wurtzite AlN (space group P63mc), Ti on Al's site, charge 0, spin 1/2, about Cs symmetry, nucleus: N with 3 Al at 1.87 to 1.90 Å and 1 Ti at 1.96 Å, 1.96 Å from the atom with the most spin
functional: HSE
principal component of A(¹⁴N) with the smallest absolute value: -2.20 MHz
¹⁴N HFC principal value A_ii (second largest in magnitude): -2.87 MHz
largest-magnitude principal component of the nitrogen-14 hyperfine interaction: -3.59 MHz
core-polarization contribution to the ¹⁴N isotropic hyperfine coupling constant: 0.61 MHz